First-principles data

Compound  Space group  Case  Functional  Atomic spin population (Voronoi partitioning) [electrons]
monoclinic HfO2  P21/c  Lu on Hf's site next to interstitial Li, charge +1, spin 1/2, about C1 symmetry, nucleus: Hf with 7 O at 2.04 to 2.22 Å, 2.14 Å from the atom with the most spin  DD-PBE0 on HSE06 geometries  -0.014